Simulation summary

AgH4WNS4 in I-4, Se substituting for N, 1 in 4 / vdW-DF / net spin moment of the cell 1 μB / largest spin moment on one atom 0.432 μB